We ran ωB97X-D3(BJ) on gaseous Re(NH2)⁺ (sextet, cation of: amidorhenium) and found that its R_Re–N is 1.887 angstrom.